Calculated properties

Formula; Symmetry; Method; Result
Y2Rb2TeS3; P3m1; r2SCAN+rVV10; "nearest-neighbour bond length d(Y–S) 2.77 angstrom; nearest-neighbour bond length d(Y–Te) 3.04 angstrom; nearest-neighbour bond length d(Rb–S) 3.32 angstrom"
MgZnV2O6; Cm; r2SCAN+U; "nearest-neighbour bond length d(V–O) 1.64 angstrom; nearest-neighbour bond length d(Zn–O) 1.96 angstrom; nearest-neighbour bond length d(Mg–O) 1.99 angstrom"
Sc3Li3SiS8; R-3m; r2SCAN meta-GGA; "nearest-neighbour bond length d(Si–S) 2.35 angstrom; nearest-neighbour bond length d(Sc–S) 2.55 angstrom; nearest-neighbour bond length d(Li–S) 2.62 angstrom"
Al3Mg9Sr; C2/m; r2SCAN meta-GGA; "shortest Al–Al distance 2.87 angstrom; nearest-neighbour bond length d(Mg–Al) 2.87 angstrom; shortest Mg–Mg distance 2.96 angstrom; nearest-neighbour bond length d(Sr–Mg) 3.57 angstrom"
Fe4Rh5Pt; P4/mmm; r2SCAN meta-GGA; "nearest-neighbour bond length d(Fe–Rh) 2.51 angstrom; nearest-neighbour bond length d(Rh–Pt) 2.79 angstrom"
USrTl2Se4; P2/m; r2SCAN+rVV10; "nearest-neighbour bond length d(U–Se) 2.80 angstrom; nearest-neighbour bond length d(Sr–Se) 3.06 angstrom; nearest-neighbour bond length d(Tl–Se) 3.22 angstrom"
Ir2Ce3B2N3; I4/mmm; r2SCAN meta-GGA; "nearest-neighbour bond length d(B–N) 1.50 angstrom; nearest-neighbour bond length d(Ir–B) 2.20 angstrom; nearest-neighbour bond length d(Ce–N) 2.39 angstrom"
NaBC6H3F5; P21; r2SCAN+rVV10; "nearest-neighbour bond length d(B–H) 1.22 angstrom; nearest-neighbour bond length d(C–F) 1.33 angstrom; shortest C–C distance 1.38 angstrom; nearest-neighbour bond length d(Na–H) 2.28 angstrom"
NaTcO5P; C2/c; r2SCAN meta-GGA; "nearest-neighbour bond length d(P–O) 1.54 angstrom; nearest-neighbour bond length d(Tc–O) 1.90 angstrom; nearest-neighbour bond length d(Na–O) 2.23 angstrom"
IrCrSrO6; P312; r2SCAN meta-GGA; "nearest-neighbour bond length d(Cr–O) 1.89 angstrom; nearest-neighbour bond length d(Ir–O) 1.93 angstrom; nearest-neighbour bond length d(Sr–O) 2.52 angstrom"
Ca2BN; C2/m; r2SCAN+rVV10; "nearest-neighbour bond length d(B–N) 1.39 angstrom; nearest-neighbour bond length d(Ca–N) 2.35 angstrom"
Mn6O11F; C2; r2SCAN+U; "nearest-neighbour bond length d(Mn–O) 1.83 angstrom; nearest-neighbour bond length d(Mn–F) 2.02 angstrom"
SnRh5Sc6; Immm; r2SCAN meta-GGA; "nearest-neighbour bond length d(Sc–Rh) 2.76 angstrom; nearest-neighbour bond length d(Sc–Sn) 2.90 angstrom"
C5H12N2O; P21/c; r2SCAN+rVV10; "nearest-neighbour bond length d(H–N) 1.01 angstrom; nearest-neighbour bond length d(C–H) 1.09 angstrom; nearest-neighbour bond length d(C–O) 1.26 angstrom"
Ga2Pt5Ca; Immm; r2SCAN meta-GGA; "nearest-neighbour bond length d(Pt–Ga) 2.42 angstrom; nearest-neighbour bond length d(Ca–Ga) 3.17 angstrom"
AgZn11Ga17; Cm; r2SCAN meta-GGA; "shortest Ga–Ga distance 2.56 angstrom; nearest-neighbour bond length d(Zn–Ga) 2.56 angstrom; nearest-neighbour bond length d(Ag–Ga) 2.61 angstrom; shortest Zn–Zn distance 2.64 angstrom"